DFT results

DFT-LDA gives SeO2 in Cc a theoretical band gap of 2.3 eV.
M11 gives MnMgCl4 in P2/m a theoretical band gap of 11.1 eV.
r²SCAN+SOC predicts that RuTiSi in Pnma ((001) biaxial strain, ε = -1.5%) has a theoretical band gap of 0.0 eV.
GGA-PBEsol predicts that Ta2Co2Al in P4/mbm (+1.5% biaxial strain in the (001) plane) has a theoretical band gap of 0.0 eV.